Calculated properties

formula  symmetry  system  method  remark  result  measured
RbO$_{4}$Br  Pnma  (100) surface plane, film 4.7 angstroms in thickness  N12-SX  -  theoretical smallest direct gap 6.235 eV  -
Cd2OSe  Cmc21  (110) surface, 10.8 Å film  DFT (PBEsol)  doubtful: the cells may differ in a second way, such as a distortion that only some of them made, so their differences needn't come from the stated change  surface energy 0.5 J/m2  -
MnMoP2  P63/mmc  (11-20) surface, 4.8 Å film  HSE12  doubtful  work function 4.6 eV  -
Ag$_{9}$Cu intermetallic  P4/mmm  (101) surface plane, film 11.3 angstroms in thickness  HSEsol  -  density of states within about 0.2 eV of the Fermi level 0.241 states/eV per atom  -
W7Cr6  R-3m  (10-11) surface, 4.1 Å film  HSE06 hybrid DFT  -  magnetic moment 1.4 μB/atom  -
In3AlN4  P3m1  Sn substituting for In (site 1 of 6), 1 in 18  r2SCAN+rVV10  -  substitution energy 0.4 eV  -
RbYTl$_{2}$Cl$_{6}$ (rubidium yttrium thallium chloride)  R3  neutral Tl monovacancy (site 2 of 2), 30-atom host supercell, chemical potentials taken from the elemental phases  DFT (PBEsol)  -  formation energy 2.5 eV  -
Ca$_{2}$CdPAs  Cmc2$_{1}$  -  PET-MAD-S 1.6 (machine-learned potential)  -  formation energy -1.1 eV/atom  -
Nb4Ru5Zn  P4/mmm  (110) surface, 6.7 Å film  r2SCAN+D3(BJ)-ATM  -  density of states within about 0.2 eV of the Fermi level 0.674 states/eV per atom  -
La2Pd2PAsO2  P4mm  -  v2-sregTM  -  density of states within about 0.4 eV of the Fermi level 0.400 states/eV per atom  -
Y2Pt2Sn  P4/mbm  (100) surface, 11.4 Å film  DFT-LDA  -  work function 3.5 eV  -
Cd$_{2}$Zn$_{3}$Te$_{5}$ (cadmium zinc telluride)  Cm  neutral Te monovacancy (site 5 of 5), 30-atom host supercell, chemical potentials taken from the elemental phases  HSE06 hybrid DFT  -  formation energy 2.8 eV  -
Au$_{3}$Sn$_{2}$Ge$_{2}$ (gold tin germanide)  C2/m  -  PET-OMat-S (machine-learned potential)  -  bulk modulus 60 GPa  -
beta-niobium subcarbide  P-31m  As dopant on a Nb site, 1-in-18 replacement  MVS  -  density of states within about 0.4 eV of the Fermi level 0.424 states/eV per atom  -
nickel trialuminide  Pnma  Pd dopant on a Ni site, 1-in-8 replacement  r2SCAN meta-GGA  -  density of states within about 0.4 eV of the Fermi level 0.268 states/eV per atom  -
CaGe$_{2}$As$_{2}$  R-3m  sheet, 3 monolayers  r2SCAN+rVV10  -  cleavage energy 0.8 J/m2  -
NbMo$_{4}$ intermetallic  Fmmm  -  DFT (PBEsol)  -  elastic Debye temperature 441.5 K  Nb0.2Mo0.8 (alloy, bcc, Im-3m): Debye temperature 461 K (calorimetric)
LaNiSiN  P4/nmm  (100) surface plane, film 5.7 angstroms in thickness  HSE06 hybrid DFT  -  work function 2.9 eV  -
Cd$_{2}$Hg$_{2}$SSe$_{3}$  Pm  -  SCAN+rVV10  -  theoretical gap between filled and empty levels 0.000 eV  -
RuNiGe4  Fmmm  neutral Ge vacancy, 24-atom cell, from the pure elements  GAM  doubtful: it includes the strain energy of another functional's geometry  formation energy 1.9 eV  -
perovskite SrHfS3  Pnma  -  DFT (PBEsol)  -  formation energy -1.9 eV/atom  -
Mg$_{5}$La$_{2}$Y intermetallic  C2/m  Hf dopant on an Y site, 1-in-4 replacement  sX-LDA  -  density of states within about 0.4 eV of the Fermi level 0.764 states/eV per atom  -
A15 V3Ir  Pm-3n  -  HISS  -  density of states within about 0.4 eV of the Fermi level 0.355 states/eV per atom  -
BeHgZn2S4  R3m, rhombohedral  (11-20)-oriented surface, d_slab = 9.4 Å  HSE03  -  electron affinity 3.8 eV  -